DFT results

| formula | symmetry | system | theory | result |
|---|---|---|---|---|
| Ga2PAs | No. 8 | +1.2% biaxial strain parallel to (010) | GFN1-xTB (tight binding) | strain energy 2.664 meV/atom; mean in-plane stress σ_∥ (positive = tensile) 1.429 GPa |
| Ba2ZrSnO6 | P4/mmm | +2% uniaxial strain along [110] | rigid-ion Morse (force field) | strain energy 4.446 meV/atom; uniaxial tensile stress (negative in compression) 4.792 GPa |